Calculated properties

## monoclinic MnCrZr (Pm), (120) surface plane
r²SCAN results
surface energy: 2.1 J/m²

## orthorhombic In32AgAs7P24 (Cmm2), (100) surface plane
r²SCAN+rVV10 results
surface energy: 0.8 J/m²

## B2 HgCa, (211) surface plane
r²SCAN+rVV10 results
surface energy: 0.9 J/m²

## orthorhombic distrontium cerate (Sr2CeO4) (Pbam), (101) surface plane
r²SCAN results
surface energy: 0.9 J/m²

## rhombohedral sodium cyanate (NaOCN) (R3m), (01-12) surface plane
r²SCAN+rVV10 results
surface energy: 0.3 J/m²

## Na2MgBr2Cl2 (Cmmm), (201) surface
r²SCAN+rVV10 results
surface energy: 0.2 J/m²

## monoclinic W2SmCsO8 (C2/c), (110) surface plane
r²SCAN results
surface energy: 0.7 J/m²

## rhombohedral Fe7Sc3B2 (R-3m), (02-21) surface plane
r²SCAN results
surface energy: 2.3 J/m²

## trigonal Zn2SrSb2 (P-3m1), (10-11) surface plane
r²SCAN results
surface energy: 0.3 J/m²

## hexagonal Hf4InN3 (P6_3/mmc), (10-11) surface plane
DFT-LDA results
surface energy: 2.2 J/m²

## cubic MnSrNaH6 (F-43m), (110) surface plane
r²SCAN results
surface energy: 0.5 J/m²

## Hg12Cd11VO24 (C2/m), (001) surface
r²SCAN results
surface energy: 0.6 J/m²

## Ni3B (Pnma), (110) surface, no spin
r²SCAN+rVV10 results
surface energy: 2.9 J/m²

## monoclinic CdAg2SiTe4 (Pc), (100) surface plane
r²SCAN results
surface energy: 0.3 J/m²

## orthorhombic C8O4Se2 (Pnnm), (011) surface plane
r²SCAN+rVV10 results
surface energy: 0.2 J/m²

## PrMg8Zn4 (I4/mmm), (111) surface
r²SCAN results
surface energy: 1.0 J/m²